Computed values

Compound & Space group & System & Theory & ΔE$_{sub}$ [eV] \\
\hline
Mo$_{2}$PtC & P$\bar{3}$m1, No. 164 & substitutional nitrogen on the carbon site, 1 in 9 & HSE & -0.2 \\